DFT results

Calculations on tetragonal WFe₂Ni₅ (I4/mmm) with GGA-PBEsol yield an energy of formation of 0.01 eV/atom.

With r²SCAN, we obtain for orthorhombic PdLi₄ (Immm) an energy of formation of -0.20 eV/atom.

Calculations on cubic YN₂ (Fm3̄m) with HSE yield an energy of formation of 0.76 eV/atom.

With GGA-PBEsol, we obtain for HgCu4S5 (I-4) an energy of formation of -0.19 eV/atom.

Calculations on Sc4Ag2HgAl (R-3m) with r²SCAN+SOC yield an energy of formation of -0.43 eV/atom.

Calculations on InGaSb2 (P3m1) with GGA-PBEsol yield an energy of formation of -0.07 eV/atom.

Calculations on trigonal Sn₆Pb₅Si₅ (P3m1) with r²SCAN yield an energy of formation of 0.29 eV/atom.

With GGA-PBEsol, we obtain for Co5Ag3 (P3m1) (spins ferromagnetic) an energy of formation of 0.29 eV/atom.

Calculations on Nb2WCo4Pt (Pmmm) with r²SCAN yield an energy of formation of -0.03 eV/atom.

With GGA-PBEsol, we obtain for rhombohedral KGeP (R3m) an energy of formation of -0.31 eV/atom.

Calculations on orthorhombic Pb₂Cd₃SeTe₄ (Immm) with HSE (remark: doubtful: it includes the strain energy of another functional's geometry) yield an energy of formation of -0.43 eV/atom.

With PET-OMat-S+D3(BJ) (machine-learned potential), we obtain for trigonal YAuTe₂ (P3̄m1) an energy of formation of -0.81 eV/atom.